anatase TiO2 with 3 Ga_Ti + 1 Ga_i per 12 f.u., lowest arrangement found, stress-free, space group P1
functional: PBEsol
remark: not checked against measurements
lowest Γ-point optical phonon frequency (37-atom cell, no LO-TO splitting): 75 cm-1
maximum zone-center optical frequency ω_max for the 37-atom cell excluding LO-TO splitting: 831 cm-1

GaP
functional: PBEsol (partly with r2SCAN force constants)
maximum phonon frequency: 11.9 THz
speed of sound of the slow TA branch averaged over all directions: 3.31 km s⁻¹
directionally averaged fast transverse sound velocity: 3.79 km s⁻¹
angle-averaged longitudinal acoustic (LA) velocity: 6.17 km s⁻¹

low-density amorphous InGaZnO4 (4.75 g/cm³), O atom (bonded to 1 In, 1 Ga and 1 Zn; 2.87 Å from the defect) at an O vacancy holding one H (charge +1; as H on metal; the missing O was bonded to 1 In and 2 Ga; nearest metals In at 2.0 Å, Ga at 2.7 Å, Ga at 2.9 Å, Zn at 3.2 Å and Zn at 3.3 Å)
functional: LAK on r2SCAN geometries
remark: such values missed their lab check; a learned potential made the glass; includes a lasting rearrangement of the glass
C_Q (e²qQ/h) of ¹⁷O: 4.90 MHz

SiO2/Si(001) (model 2), O atom (bonded to 2 Si at 1.69 Å with an angle of 139°; 2.0 Å into the Si from the interface) in a stack
functional: r2SCAN ΔSCF on HSE06 geometries
remark: atoms' shifts narrowly missed their lab check; one small model of the interface; includes this model's interface dipole
O 1s BE shift (reference: mean peak position inside the amorphous SiO2 film): -1.48 eV

cubic AlRu (space group Pm-3m), Mn diffusion via vacancies, on Al's site, paired with a vacancy of Al
functional: RPBE on r2SCAN geometries
remark: the same calculation in r2SCAN missed its lab check; the vacancy wasn't relaxed in its final electronic state
activation energy of diffusion at a fixed vacancy concentration: 3.76 eV

gas-phase reaction CH3CHCHN(CH3)CH3 → HN(CH3)2 + CH3CCH
functional: ωB97M-V//PBE0-D3(BJ) in PySCF
remark: not checked against measurements
ΔHr(T = 298 K): 144.5 kJ mol⁻¹

non-crystalline In–Ga–Zn oxide with [In]:[Ga]:[Zn] = 2:1:1, In atom (neighbours O at 2.07, 2.16, 2.22, 2.31 and 2.42 Å; H at 1.88 Å; nearest metal Zn at 3.01 Å; 1.88 Å from the defect) at an O vacancy holding two H (charge 0; as two H on metals; the missing O was bonded to 2 In and 2 Zn; nearest metals Zn at 2.0 Å, In at 2.1 Å, In at 2.2 Å, Zn at 2.5 Å and Zn at 3.4 Å)
functional: LAK ΔSCF on r2SCAN geometries
remark: not checked against measurements; a learned potential made the glass
In 3d core-level binding energy shift relative to the In average in the defect-free film: 0.17 eV

a-SiCN:H with 39 at.% H (modeled as Si36N22C28H54), reaction Si-CH3 + H2O → Si-OH + CH4 of one molecule with one Si-CH3 bond, at one 1.86 Å bond picked as typical, with the attacked Si bonded to 2 N and 2 C, and the leaving C to 3 H and 1 Si at angles of 110°, 110° and 113° to the bond, in the product
functional: r2SCAN+rVV10
remark: the glass is a bond-switching model
net charge on the attacked Si by Bader partitioning: 3.07 e
net atomic charge of the molecule's O from Bader analysis: -1.45 e

clean Si(100)-p(2×2) with buckled dimers, band of the scissor of CH2 bonded to C and N (mixed with the antisymmetric deformation of CH3 bonded to C; antisymmetric deformation of CH3 bonded to N; 2 modes per cell) at the reacting site after the step Hf(NEtMe)4 → Hf(NEtMe)3* + NEtMe*, 1.2 nm² cell
functional: rev-vdW-DF2
remark: not checked against measurements; the product may have lower forms
IR intensity per cell with the field normal to the surface: 3.0 km/mol

SiOCH, modeled as methylated amorphous SiO2 with 2.8 Si-CH3 and 1.4 OH per nm², reaction Mo(C6H6)2 → Mo(C6H6)* + C6H6, 1.45 nm² cell, gas at 10 Pa
functional: transition-state theory on optB88-vdW//r2SCAN+rVV10
remark: r2SCAN+rVV10 missed its lab check on sticking probabilities; a lower path may exist; an upper limit; from a constrained structure, not a true saddle; one patch of a glass that a learned potential made; the slab may have a lower form; with estimated vibrations
base-10 logarithm of the unimolecular rate constant from the adsorbed state in s⁻¹ at 250 °C: -0.4

polar orthorhombic (Pca21) HfO2 with Ce on 6.25% of the cation sites, (111) film at -1% biaxial strain, one quasi-random Hf30Ce2O64 cell, uniform polarization reversal with oxygen crossing the cation planes, through Pbcm
functional: HSE06 on r2SCAN+rVV10 geometries
calculated electronic band gap (at the transition state): 3.97 eV

N in place of one Si atom 4.5 Å below the Si-terminated hexagonal MoSi2(10-11) surface, N relaxes off the site
functional: RPBE on rescaled rev-vdW-DF2 geometries
remark: the same calculation in rev-vdW-DF2 missed its lab check on pure metals
E_form(N_Si) with respect to NH3(g) − 3/2 H2(g) and solid Si: 4.05 eV

free-standing (-101) slab of monoclinic (P21/c) HfO2 with 3 cation layers, bare
functional: LDA on r2SCAN+rVV10 geometries
remark: not checked against measurements; the film left that phase as it relaxed, and what it became depends on the search
surface excess energy per unit area relative to the parent crystal, averaged over both sides: 1.514 J m-2
E_rel (reference: bulk monoclinic P21/c): 1092.5 meV per cation
absolute vacuum-level difference between the two surfaces: 0.00 eV

electron-induced loss of a singly charged chlorine cation from gas-phase BiCl3 leaving neutral BiCl2 and 2 free electrons
functional: PBE0-D3(BJ)//ωB97X-D3(BJ)
remark: not checked against measurements
Eth (thermochemical, 0 K): 16.07 eV

hydrogenated amorphous SiC with 42 atomic percent hydrogen (simulated as Si40C44H60), reaction Si-H + H2 → Si-H + H2 of one molecule with one Si-H bond, at one 1.47 Å bond picked for a low transition state, with the attacked Si bonded to 1 H and 3 C, and the leaving H to 1 Si, before the molecule comes
functional: r2SCAN+rVV10
remark: the glass is a bond-switching model
net charge on the attacked Si by Bader partitioning: 2.72 e
Bader effective charge of the departing H atom: -0.67 e

wurtzite CdSe, interstitial Cl (Cl_i)
functional: HSE06
remark: the guest may have taken a host atom's site
closest chlorine–cadmium distance, charge state +2: 2.68 Å
closest chlorine–cadmium distance, charge state +1: 2.62 Å

gas-phase reaction Cr(CO)5(NMe3) → Cr(CO)4(NMe3) + CO
functional: CCSD(T)//PBE0-D3(BJ)
remark: the program warned about an electronic state
BDE_298: 141.7 kJ mol⁻¹

Al(CH3CH(CH2)CH3)2F(ads) on Al3Ta(110) (Al termination)
functional: rev-vdW-DF2
ZPE change on adsorption: -0.02 eV
net adsorbate charge (Bader partitioning of the electron density): -1.02 e
change in work function due to adsorption of one adsorbate per 1.86 nm²: -0.22 eV
highest harmonic vibrational frequency of the adsorbate: 3001 cm-1

gas-phase reaction Si(NMe2)2 → Si(NMe2) + NMe2
functional: a collision-limit estimate on PBE0-D3(BJ)
remark: not checked against measurements
upper limit of log10 k∞ (k∞ in s⁻¹) at 200 °C: -16.8
upper limit of log10 k∞ (k∞ in s⁻¹) at 300 °C: -10.5
upper limit of log10 k∞ (k∞ in s⁻¹) at 400 °C: -6.1

amorphous In-Ga-Zn oxide (In:Ga:Zn = 1:1:2), O atom (bonded to 1 In and 3 Zn; 3.11 Å from the defect) at interstitial H (charge +1; as a hydroxyl; nearest metals Zn at 2.3 Å, In at 2.5 Å, Zn at 2.6 Å, In at 2.7 Å and Zn at 3.2 Å)
functional: r2SCAN
remark: not checked against measurements; a learned potential made the glass; without the cell's charged background, about 0.2 eV higher per unit of positive charge; with the core hole its sign may differ
O 1s XPS binding energy shift (initial-state approximation) referenced to the mean of all O sites in the defect-free film: 0.35 eV
defect-induced initial-state shift in the O 1s binding energy of the same atom: 0.00 eV

orthorhombic Ni3Hf2Si4 (space group Cmce), r2SCAN structure, axes a < c < b
functional: r2SCAN + SOC + Boltzmann transport with a constant relaxation time
remark: the same calculation in r2SCAN missed its lab check on Hall coefficients for a constant mean free path; a component's sign depends on the scattering that is assumed; so anisotropic that a polycrystal's value can lie far from the mean
ordinary RH at 295 K (H ∥ a, low-field limit, negative if electron-like): 14.5 ×10⁻¹⁰ m³/C
ordinary Hall coefficient for B ∥ b and ωcτ ≪ 1 at 295 K (RH < 0 for electrons): 2.86 ×10⁻¹⁰ m³/C
ordinary part of the weak-field Hall coefficient at 295 K for H//c (RH < 0 if electron-like): 1.51 ×10⁻¹⁰ m³/C
ordinary RH at 295 K (low-field limit, directional average, negative if electron-like): 6.29 ×10⁻¹⁰ m³/C

cubic diamond (C), Al at a substitutional site (AlC), charge 0, spin 1/2, about C3v symmetry, nucleus: Al with 4 C at 1.77 to 1.84 Å, part of the defect, 1.84 Å from the atom with the most spin
functional: DD-PBE0 on HSE06 geometries
²⁷Al nuclear quadrupole coupling constant (NQCC): 21.3 MHz
Voronoi spin population of the atom: 0.060 electrons

bare β-Si3N4(0001), Cl atom (bonded to Hf) of intact adsorbed HfCl4, coverage 0.67 per nm²
functional: r2SCAN+rVV10
remark: the surface is metastable, as it has a lower form; partly dissociated, with a bond stretched by over 18%
interatomic distance between bonded Cl and Hf atoms: 2.38 Å
vertical distance above the highest heavy atom of the adsorbate-free surface: 3.2 Å

fluorinated monoclinic ZrO2(-111), with 18.0 F per nm², band of the Zr-F stretch of F bonded to Zr (6 modes per cell), 1.3 nm² cell
functional: PBEsol
mean internuclear distance r of the bonds taking part in the stretch: 1.888 Å

Cu2O(100) surface bearing 5.6 bridging OH groups per nm², representing the native oxide of copper, reaction O-H* + SiMe2(NMe2)2 → O-SiMe2(NMe2)* + HNMe2 (SiMe2(NMe2)2 = bis(dimethylamino)dimethylsilane), 1.43 nm² cell
functional: HSE06-D3(BJ)//r2SCAN+rVV10
remark: not checked against measurements
ΔE, separated reactants → adsorbed products: -1.81 eV
reaction energy between isolated reactants and isolated products: -1.33 eV
energy of desorption of the volatile product: 0.48 eV

the reaction SiH2I2* → SiHI2* + H* on Cu(111)
functional: harmonic transition-state theory on optB88-vdW//rev-vdW-DF2
remark: the same calculation in rev-vdW-DF2 missed its lab check on barriers; the barrier may be far too high, as the path may not begin at the reactant's lowest pose; it probably has a faster way to split; only an estimate, as no saddle converged; a reactant or product has no intact minimum
log10 of the reaction probability per gas-surface collision at 300 °C: 0.0

gas-phase reaction AlCl2(OiPr) → AlCl(OiPr) + Cl
functional: CCSD(T)//PBE0-D3(BJ)
remark: not checked against measurements
BDE_298: 486.5 kJ mol⁻¹

C2H2 adsorbed on Al-terminated θ-CuAl2(001)
functional: r2SCAN+rVV10//rev-vdW-DF2
remark: the same calculation in rev-vdW-DF2 missed its lab check
energy of adsorption (negative = exothermic): -2.47 eV
ΔE_form (ref. CH4(g) and H2(g)): 2.44 eV

gas-phase ion-pair formation e⁻ + Nb(vinyl)F4 → Nb(vinyl)F3⁺ (rearranged) + F⁻ + e⁻
functional: B2GP-PLYP-D3(BJ)//ωB97X-D3(BJ)
remark: not checked against measurements
Eth (thermochemical, 0 K): 9.36 eV

12.5 cat.% Y-doped monoclinic (P21/c) ZrO2 with charge-compensating vacancies on 3.12% of the oxygen sites and the dopants filling consecutive cation planes perpendicular to the c axis of the polar phase, stress-free, Zr28Y4O62 cell
functional: r2SCAN+rVV10
density: 5.657 g cm⁻³
effective polar phonon frequency: 343 cm-1

Ga-Zn-O in the amorphous phase (Ga:Zn at. ratio 5:1), O atom (bonded to 3 Ga; 3.96 Å from the defect) at an O vacancy (charge 0; the missing O was bonded to 2 Ga and 2 Zn; nearest metals Zn at 1.6 Å, Ga at 1.6 Å, Zn at 2.2 Å, Ga at 2.3 Å and Ga at 3.2 Å)
functional: HSE06 on r2SCAN geometries
remark: such values missed their lab check; a learned potential made the glass
C_Q (e²qQ/h) of ¹⁷O: 5.97 MHz

Ni + I system (two neutral atoms in free space), lowest electronic state found, spin-unrestricted
functional: scalar-relativistic r2SCAN
excess of α over β electrons at an interatomic distance of 0.3 Å: 3
excess of α over β electrons at an interatomic distance of 0.4 Å: 1
excess of α over β electrons at an interatomic distance of 0.45 Å: 1
excess of α over β electrons at an interatomic distance of 0.5 Å: 1
excess of α over β electrons at an interatomic distance of 0.6 Å: 1
excess of α over β electrons at an interatomic distance of 0.7 Å: 1